cubic rubidium sodium scandium chloride (Rb2NaScCl6) in Fm-3m, #225 | HSEsol | optical absorption threshold at 10 per micron: 5.799 eV | optical reflectivity at a wavelength of 589 nm: 6.583 % | real part of the complex refractive index at 589 nm: 1.690 | imaginary part of the refractive index at 589 nm: 0.000 | real part of the complex refractive index at 193 nm: 1.619 | imaginary part of the refractive index at 193 nm: 0.679
tetragonal potassium mercury telluride (K2HgTe2) in I4/mmm, #139 | HSE06 | optical absorption threshold at 10 per micron: 3.647 eV | optical reflectivity at a wavelength of 589 nm: 13.13 % | real part of the complex refractive index at 589 nm: 2.137 | imaginary part of the refractive index at 589 nm: 0.000 | real part of the complex refractive index at 193 nm: 1.681 | imaginary part of the refractive index at 193 nm: 0.908
BaSn2S3 in I4/mmm | r²SCANh | optical absorption threshold at 10 per micron: 1.754 eV | optical reflectivity at a wavelength of 589 nm: 40.65 % | real part of the complex refractive index at 589 nm: 4.245 | imaginary part of the refractive index at 589 nm: 1.050 | real part of the complex refractive index at 193 nm: 1.694 | imaginary part of the refractive index at 193 nm: 1.261
tetragonal potassium sodium lithium selenide (KNaLi2Se2) in P4mm, #99 | r²SCAN0 | optical absorption threshold at 10 per micron: 5.008 eV | optical reflectivity at a wavelength of 589 nm: 10.52 % | real part of the complex refractive index at 589 nm: 1.960 | imaginary part of the refractive index at 589 nm: 0.000 | real part of the complex refractive index at 193 nm: 2.837 | imaginary part of the refractive index at 193 nm: 1.179
tetragonal barium gold indium oxide (Ba2AuInO4) in P4/mmm, #123 | SCAN | optical absorption threshold at 10 per micron: 3.684 eV | optical reflectivity at a wavelength of 589 nm: 15.35 % | real part of the complex refractive index at 589 nm: 2.288 | imaginary part of the refractive index at 589 nm: 0.000 | real part of the complex refractive index at 193 nm: 1.918 | imaginary part of the refractive index at 193 nm: 0.985
BaHgF4 in P4/mmm | HSE06 | optical absorption threshold at 10 per micron: 5.590 eV | optical reflectivity at a wavelength of 589 nm: 4.972 % | real part of the complex refractive index at 589 nm: 1.574 | imaginary part of the refractive index at 589 nm: 0.000 | real part of the complex refractive index at 193 nm: 1.716
Rb2TiF6 in Fm-3m | PBEsol | optical absorption threshold at 10 per micron: 5.329 eV | optical reflectivity at a wavelength of 589 nm: 5.468 % | real part of the complex refractive index at 589 nm: 1.610 | imaginary part of the refractive index at 589 nm: 0.000 | real part of the complex refractive index at 193 nm: 1.579
hexagonal lithium strontium arsenide (LiSrAs) in P6_3/mmc, #194 | r2SCAN | optical absorption threshold at 10 per micron: 2.554 eV | optical reflectivity at a wavelength of 589 nm: 28.89 % | real part of the complex refractive index at 589 nm: 3.310 | imaginary part of the refractive index at 589 nm: 0.208 | real part of the complex refractive index at 193 nm: 1.578 | imaginary part of the refractive index at 193 nm: 1.940
tetragonal lead silver selenide (PbAg2Se2) in I4/mmm, #139 | HSE06 | optical absorption threshold at 10 per micron: 1.480 eV | optical reflectivity at a wavelength of 589 nm: 40.02 % | real part of the complex refractive index at 589 nm: 4.023 | imaginary part of the refractive index at 589 nm: 1.264 | real part of the complex refractive index at 193 nm: 1.389 | imaginary part of the refractive index at 193 nm: 1.520
trigonal yttrium bismuth copper oxide (YBiCu2O4) in P-3m1, #164, superlattice, 1/1 stacking | r2SCAN | optical absorption threshold at 10 per micron: 2.605 eV | optical reflectivity at a wavelength of 589 nm: 21.04 % | real part of the complex refractive index at 589 nm: 2.694 | imaginary part of the refractive index at 589 nm: 0.035 | real part of the complex refractive index at 193 nm: 1.859 | imaginary part of the refractive index at 193 nm: 1.247
tetragonal potassium oxide (KO) in P4_2/mnm, #136 | MS2 | optical absorption threshold at 10 per micron: 5.661 eV | optical reflectivity at a wavelength of 589 nm: 5.878 % | real part of the complex refractive index at 589 nm: 1.640 | imaginary part of the refractive index at 589 nm: 0.000 | real part of the complex refractive index at 193 nm: 1.846 | imaginary part of the refractive index at 193 nm: 0.264
tetragonal potassium sodium rubidium selenide (KNaRb2Se2) in P4mm, #99 | r2SCAN | optical absorption threshold at 10 per micron: 3.128 eV | optical reflectivity at a wavelength of 589 nm: 14.36 % | real part of the complex refractive index at 589 nm: 2.219 | imaginary part of the refractive index at 589 nm: 0.034 | real part of the complex refractive index at 193 nm: 1.427 | imaginary part of the refractive index at 193 nm: 1.163
tetragonal potassium sodium cesium selenide (KNaCs2Se2) in P4mm, #99 | TASK | optical absorption threshold at 10 per micron: 4.775 eV | optical reflectivity at a wavelength of 589 nm: 7.567 % | real part of the complex refractive index at 589 nm: 1.759 | imaginary part of the refractive index at 589 nm: 0.000 | real part of the complex refractive index at 193 nm: 1.943 | imaginary part of the refractive index at 193 nm: 0.715
tetragonal potassium barium antimonide (KBaSb) in P4/nmm, #129 | MVS | optical absorption threshold at 10 per micron: 2.498 eV | optical reflectivity at a wavelength of 589 nm: 23.23 % | real part of the complex refractive index at 589 nm: 2.846 | imaginary part of the refractive index at 589 nm: 0.193 | real part of the complex refractive index at 193 nm: 1.030 | imaginary part of the refractive index at 193 nm: 1.071
orthorhombic Be4TeO3 in Amm2, #38 | mBJ | optical absorption threshold at 10 per micron: 4.608 eV | optical reflectivity at a wavelength of 589 nm: 15.22 % | real part of the complex refractive index at 589 nm: 2.255 | imaginary part of the refractive index at 589 nm: 0.210 | real part of the complex refractive index at 193 nm: 2.443 | imaginary part of the refractive index at 193 nm: 1.060
tetragonal magnesium mercury fluoride (MgHgF4) in P4/mmm, #123 | HSE12s | optical absorption threshold at 10 per micron: 6.208 eV | optical reflectivity at a wavelength of 589 nm: 4.677 % | real part of the complex refractive index at 589 nm: 1.552 | imaginary part of the refractive index at 589 nm: 0.000 | real part of the complex refractive index at 193 nm: 1.898 | imaginary part of the refractive index at 193 nm: 0.241
SrHgF4 in P4/mmm | HSE12s | optical absorption threshold at 10 per micron: 5.998 eV | optical reflectivity at a wavelength of 589 nm: 4.810 % | real part of the complex refractive index at 589 nm: 1.562 | imaginary part of the refractive index at 589 nm: 0.000 | real part of the complex refractive index at 193 nm: 1.847 | imaginary part of the refractive index at 193 nm: 0.254
CaBiO2I in I4mm | DSH | optical absorption threshold at 10 per micron: 4.019 eV | optical reflectivity at a wavelength of 589 nm: 14.69 % | real part of the complex refractive index at 589 nm: 2.243 | imaginary part of the refractive index at 589 nm: 0.000 | real part of the complex refractive index at 193 nm: 2.702 | imaginary part of the refractive index at 193 nm: 1.541
hexagonal magnesium mercury oxide (Mg5HgO6) in P-6m2, #187 | TASK | optical absorption threshold at 10 per micron: 6.177 eV | optical reflectivity at a wavelength of 589 nm: 6.181 % | real part of the complex refractive index at 589 nm: 1.648 | imaginary part of the refractive index at 589 nm: 0.118 | real part of the complex refractive index at 193 nm: 1.794 | imaginary part of the refractive index at 193 nm: 0.179
tetragonal LiCa2NS in P4/mmm, #123 | r2SCAN | optical absorption threshold at 10 per micron: 3.062 eV | optical reflectivity at a wavelength of 589 nm: 18.67 % | real part of the complex refractive index at 589 nm: 2.519 | imaginary part of the refractive index at 589 nm: 0.074 | real part of the complex refractive index at 193 nm: 1.933 | imaginary part of the refractive index at 193 nm: 1.334
1T-SnSe2 in P-3m1, #164 | HSE06+D3(BJ) | optical absorption threshold at 10 per micron: 2.100 eV | optical reflectivity at a wavelength of 589 nm: 33.93 % | real part of the complex refractive index at 589 nm: 3.725 | imaginary part of the refractive index at 589 nm: 0.476 | real part of the complex refractive index at 193 nm: 2.210 | imaginary part of the refractive index at 193 nm: 2.822 [experiment: refractive index = 3.26 (in the basal plane)]
tetragonal CsInF2Cl2 in P4/mmm, #123 | RS-DDH | optical absorption threshold at 10 per micron: 7.725 eV | optical reflectivity at a wavelength of 589 nm: 4.561 % | real part of the complex refractive index at 589 nm: 1.543 | imaginary part of the refractive index at 589 nm: 0.000 | real part of the complex refractive index at 193 nm: 1.697 | imaginary part of the refractive index at 193 nm: 0.000
cubic rubidium sodium indium chloride (Rb2NaInCl6) in Fm-3m, #225 | r2SCAN | optical absorption threshold at 10 per micron: 5.078 eV | optical reflectivity at a wavelength of 589 nm: 7.059 % | real part of the complex refractive index at 589 nm: 1.724 | imaginary part of the refractive index at 589 nm: 0.000 | real part of the complex refractive index at 193 nm: 2.124 | imaginary part of the refractive index at 193 nm: 0.024
orthorhombic barium magnesium selenide (Ba2MgSe3) in Immm, #71 | revM06 | optical absorption threshold at 10 per micron: 4.738 eV | optical reflectivity at a wavelength of 589 nm: 13.68 % | real part of the complex refractive index at 589 nm: 2.174 | imaginary part of the refractive index at 589 nm: 0.000 | real part of the complex refractive index at 193 nm: 2.463 | imaginary part of the refractive index at 193 nm: 1.008